Calculations on HfSSe in P3m1 (+1.5% shear strain between [0001] and [1-100]) with HSE06@PBE yield a theoretical direct band gap of 2.531 eV. Calculations on Mn2As in P4/nmm (+1.2% uniaxial strain along [110]) with DFT-LDA yield a magnetic moment of 1.7 μ_B/atom. With PBE+D3(BJ), we obtain for W$_2$TiReS$_8$ in P3m1 (-2% uniaxial strain along [11-20]) an a of 3.196 Å, a cell length c of 23.75 Å, a ρ$_{calc}$ of 6.875 g cm⁻³, a nearest-neighbor distance averaged over all atoms of 2.395 Å, a distance from titanium to the closest atom in its first coordination shell of 2.382 Å and a first-shell Ti bond distance (max.) of 2.409 Å. With DFT-LDA, we obtain for CoNi$_3$Si$_8$ in Pmmm (+1.12% shear strain between [001] and [100]) (remark: doubtful) an average DOS within approximately ±0.4 eV of the Fermi level of 0.191 states/eV per atom. Experiment gives FeSi (cubic, P213) a density of 6.1 g/cm³ (298 K). With DFT (PBE), we obtain for FeSi in F$\bar{4}$3m a ρ$_{calc}$ of 3.966 g cm⁻³, a nearest-neighbor distance averaged over all atoms of 2.252 Å, an a of 5.200 Å and a minimum pair distance r$_{min}$ around Fe sites of 2.252 Å. With DFT (PBEsol), we obtain for FeCoO2 in P2/m a theoretical electronic band gap of 0.0 eV. Calculations on Hf$_5$AlSiC$_3$ in R3m with DFT (PBEsol) yield an a of 3.254 Å, a cell length c of 49.21 Å, a ρ$_{calc}$ of 10.86 g cm⁻³ and a nearest-neighbor distance averaged over all atoms of 2.374 Å. Calculations on a freestanding sheet of Sb$_2$S$_3$ (+1.5% biaxial strain in its plane) with DFT (PBEsol) yield a hole effective mass (harmonic mean over directions) of 2.470 mₑ, an E(ε) − E(0) of 1.953 meV/atom and an avg. in-plane σ$_{2D}$ (tension > 0) of 0.515 N/m. With revPBE, we obtain for BiSbSe$_3$ in Cc (remark: doubtful: it includes the strain energy of another functional's geometry) a formation enthalpy of -0.2 eV/atom. Calculations on TaN in P63mc with DFT (PBE) (remark: doubtful) yield an average band velocity magnitude at E$_F$ of 2.995 10⁵ m/s. With PET-OMat-S (machine-learned potential), we obtain for PdCoNi6 in P4/mmm (remark: without LO-TO splitting) a highest phonon wavenumber at q = 0 (without LO–TO splitting) of 275 cm-1. With PBE+D3(BJ), we obtain for Ga$_2$AlN$_3$ in Cm (remark: doubtful: it includes the strain energy of another functional's geometry) a formation enthalpy of -0.9 eV/atom. With r²SCAN+rVV10, we obtain for HgRuAs$_2$ in R3m an average DOS within approximately ±0.2 eV of the Fermi level of 0.796 states/eV per atom and an average band velocity magnitude at E$_F$ of 3.769 10⁵ m/s. With DFT (PBE), we obtain for ZrMoN2 in R-3m (remark: doubtful: it includes the strain energy of another functional's geometry) a formation enthalpy of -1.1 eV/atom. Calculations on GaAl$_2$As$_3$ in P3m1 (-1.2% biaxial strain in the (0001) plane) with DFT (PBEsol) (remark: without LO-TO splitting) yield a highest phonon wavenumber at q = 0 (without LO–TO splitting) of 374 cm-1. Calculations on Cd$_6$S$_5$Te in P3m1 with PET-OMat-S (machine-learned potential) yield a formation enthalpy of -0.6 eV/atom. With DFT-LDA, we obtain for Ni$_4$SiGe$_3$ in Pmn2$_1$ an average DOS within approximately ±0.4 eV of the Fermi level of 0.286 states/eV per atom. With DFT (PBEsol), we obtain for zinc-blende AlN (+2% biaxial strain in the (111) plane, other dimensions held) a nearest-neighbor distance averaged over all atoms of 1.908 Å, a distance from nitrogen to the closest atom in its first coordination shell of 1.908 Å and a first-shell N bond distance (max.) of 1.925 Å. With PET-MAD-S 1.6 (machine-learned potential), we obtain for Ta2MoCd in Fm-3m an atomic volume of 18 Å^3/atom. With MACE-MPA-0 (machine-learned potential), we obtain for Mn$_3$FeP$_4$ in Pm (+1.5% biaxial strain in the (010) plane) an E(ε) − E(0) of 7.043 meV/atom and a half-trace of the in-plane stress tensor (compression negative) of 6.512 GPa. Calculations on PbSi2CGe2 in Imm2 with optB86b-vdW yield an average DOS within approximately ±0.2 eV of the Fermi level of 0.347 states/eV per atom. Calculations on La2Pd2ZnSn in Pc (+2.4% biaxial strain in the (100) plane) with PET-OMAD-S (machine-learned potential) (remark: doubtful: it relaxed to a cell whose proportions differ from the given one's by over 8%) yield an E(ε) − E(0) of 5.951 meV/atom and a half-trace of the in-plane stress tensor (compression negative) of 1.693 GPa. Calculations on berndtite (SnS$_2$) in P$\bar{3}$m1 (+2% uniaxial strain along [1-100]) with PET-OMAD-S+D3(BJ) (machine-learned potential) yield an atomic volume of 21 Å^3/atom. Calculations on CoPtGeSi in P2$_1$ with DFT (PBE) yield an average Pt-site bond length (13 nearest neighbors) of 2.842 Å. With PET-MAD-S 1.6 (machine-learned potential), we obtain for Ag$_5$LiF$_6$ in P$\bar{3}$m1 an atomic volume of 13 Å^3/atom. Calculations on H3AlO3 in P212121 with DFT (PBE) (remark: doubtful) yield a hole effective mass (harmonic mean over directions) of 2.598 mₑ. Calculations on CSi$_5$ in Imm2 with DFT (PBEsol) yield a formation enthalpy of 0.1 eV/atom. Calculations on Sr$_2$HfTiO$_6$ in I4/m with PW91 yield a formation enthalpy of -3.4 eV/atom. Calculations on KBa4Sb3O in I4/mcm with MACE-MPA-0+D3(BJ) (machine-learned potential) yield a formation enthalpy of -1.4 eV/atom. Calculations on MoCo$_2$Al in Fm$\bar{3}$m with DFT (PBEsol) yield an average DOS within approximately ±0.2 eV of the Fermi level of 1.022 states/eV per atom, an average band velocity magnitude at E$_F$ of 2.235 10⁵ m/s, a spin polarization near the Fermi level of 1.59 % and a largest atomic spin magnetic moment of 1.054 Bohr magnetons. Calculations on BiAs$_3$Se$_2$Te$_4$ in Imm2 with MACE-MPA-0 (machine-learned potential) yield a formation enthalpy of 0.0 eV/atom. Calculations on SnOS in P213 with DFT (PBE) yield a bulk modulus B of 93 GPa.